Simulation summary

With r²SCAN+rVV10, we obtain for the reaction GeH4(g) → GeH3* + H* (dissociative adsorption; GeH3 goes to the Sn atom and H to the Ge atom) at neighbouring atoms of two dimers in one row (bare Ge and bare Sn) on clean Ge(001)-2×1 (2.56 nm² cell) a Ge-Sn distance at the transition state (a bond that the reaction forms) of 3.10 Å, a H-Ge distance at the transition state (a bond that the reaction forms) of 1.74 Å, a Ge-H distance at the transition state (a bond that the reaction breaks) of 1.83 Å and a lower bound on the transition state's imaginary frequency of 326 cm-1.